Task: estimate the SCAN result for Pb$_2$HfTiO$_6$ (P4mm) (+2% (001) biaxial strain, out-of-plane dimension fixed).
Answer: computed band gap 2.7 eV

Q: What does HSE06@PBE give for Sr$_3$HfZr$_2$O$_9$ (P4/mmm)?
A: The computed band gap is 5.3 eV.

Task: estimate the LDA result for ordered Si$_{1.5}$Ge$_{0.5}$C (Cm) (under biaxial strain of +0.75% in the (001) plane).
Answer: computed band gap 0.0 eV

Task: estimate the PBEsol result for BaCaMg$_4$P$_4$ (P2/m) (under biaxial strain of +3% in the (100) plane).
Answer: computed band gap 1.0 eV

Q: What does PBE give for YCu2InO4 (C2/m)?
A: The computed band gap is 1.2 eV.

Q: What does GW (G0W0 from PBEsol) give for BrF$_3$ (Cmc2$_1$)?
A: The computed band gap is 5.4 eV.

Task: estimate the HSE06@PBE result for PbTeO$_3$ (P2$_1$/m) (-1% uniaxial strain parallel to [010]).
Answer: computed band gap 3.4 eV

Q: What does PBE0@PBE give for LiNbBr$_6$ (R$\bar{3}$)?
A: The computed band gap is 3.2 eV.

Q: What does r²SCAN give for TaNb2N3 (Pmn21) (-0.8% biaxial strain in the (001) plane)?
A: The computed band gap is 0.0 eV.

Q: What does rVV10 give for ordered TaGe$_{0.5}$Sn$_{0.5}$ (P3m1)?
A: The computed band gap is 0.0 eV.

Task: estimate the HSE06@PBE result for AlBNP (P$\bar{6}$m2) (+2% uniaxial deformation along [11$\bar{2}$0], cell otherwise fixed).
Answer: computed band gap 0.5 eV

Q: What does PBE+D3(BJ) give for Zn2AsBr (P2)?
A: The computed band gap is 0.5 eV.

Task: estimate the PBE0@PBE result for a two-dimensional structure of InTe.
Answer: computed band gap 2.6 eV

Q: What does PBEsol give for BScN$_2$ (P$\bar{4}$m2)?
A: The computed band gap is 0.5 eV.

Task: estimate the GW (G0W0 from PBE) result for NaPF$_6$ (Fm$\bar{3}$m).
Answer: computed band gap 12.3 eV

Task: estimate the PBE result for Ba2SrTi3O9 (Pmm2) (-3.6% uniaxial strain along [001]).
Answer: computed band gap 1.8 eV